Task: estimate the rev-vdW-DF2 result for CC(O)CO adsorbed on the Mo(111) surface.
Answer: nearest surface Mo distance from adsorbate C 2.05 Å, nearest surface Mo distance from adsorbate O 2.12 Å, d_max(C-C) within the adsorbate 1.45 Å and longest C-O bond length in the adsorbate 1.38 Å

Q: What does rev-vdW-DF2 give for CH2C(C)CH2 adsorbed on Mo/N-terminated β-Mo2N(001)?
A: The nearest surface Mo distance from adsorbate C is 2.15 Å, the d_max(C-C) within the adsorbate is 1.46 Å and the C-H bond length of the adsorbed species is 1.09 Å.

Q: What does rev-vdW-DF2 give for cyclo[CH2CH2CHCHCH]/Mo3Si(110) adsorption system (Si-terminated surface)?
A: The nearest surface Mo distance from adsorbate C is 2.66 Å, the nearest surface Si distance from adsorbate C is 1.95 Å and the d_max(C-C) within the adsorbate is 1.55 Å.